DFT results

- Heusler LiAg2In, neutral vacant In site (Va(In)), in the indium-rich limit: DFT (r2SCAN) formation enthalpy 1.32 eV
- YZr26P27 [Fm-3m]: a learned potential, quasi-harmonic to first order, on a structure that the potential relaxed and DFT didn't average linear thermal expansion coefficient at room temperature (machine-learning potential) 8.3 ppm/°C, mean linear thermal expansion coefficient from 300 to 1000 K predicted by a machine-learning potential 9.0 ppm/°C, average Grüneisen parameter at room temperature from a machine-learning potential 1.81, (∂P/∂T)_V at room temperature from a machine-learned interatomic potential 3.62 MPa/K, axial thermal expansivity along a at room temperature using a machine-learned force field 8.3 ppm/°C, linear thermal expansivity parallel to b at room temperature (machine-learned force field) 8.3 ppm/°C
- rutile SnO2: r2SCAN+U ΔEf -1.97 eV/atom [observed: formation enthalpy -580.7 kJ/mol (tetragonal, 298 K)]
- Ca3Cu4Sn4(110) slab [Immm]: DFT (r2SCAN) work function 3.25 eV
- Zr2Nb2Pt [I4/mmm], (103) surface: r2SCAN+rVV10 specific surface energy 2.21 J m⁻²
- cubic TiAl3: DFT-PBEsol ΔEf -0.37 eV/atom [observed: TiAl3 (I4/mmm): formation enthalpy -0.37944 eV/atom (298 K)]
- Zr2BN(110) slab [P4/mmm]: DFT (r2SCAN) specific surface energy 1.65 J m⁻²
- Nd2BeSb4 [P-4m2]: r2SCAN+rVV10 theoretical density 7.16 g cm⁻³, signed distance to the hull of all other phases (positive above) -6 meV atom⁻¹, electronic DOS g(EF) 0.31 per eV per atom